DFT results

- Ni1 O4 Os1 in Cmmm, temperature: 300, mass of: Os, mass: 58.7: Boltzmann equation in r2SCAN, with Os's mass set to 58.7 (remark: without scattering by electrons or spins) κl,avg (300 K, BTE, r2SCAN, mass of one element modified) 25.84 W/mK, maximum directional κL at 300 K from the r2SCAN phonon Boltzmann transport equation with one element's mass modified 35.90 W/mK, lattice thermal conductivity along the least conductive direction at 300 K (BTE, r2SCAN, one element's atomic mass modified) 19.24 W/mK, ratio of maximum to minimum directional lattice thermal conductivity at 300 K from the Boltzmann transport equation with r2SCAN and an altered atomic mass for one element 1.87, direction-averaged κL at 300 K without isotope scattering (r2SCAN phonon BTE, modified atomic mass for one element) 26.31 W/mK, BTE-calculated LTC along the a axis at 300 K using r2SCAN with one element assigned a different mass 22.37 W/mK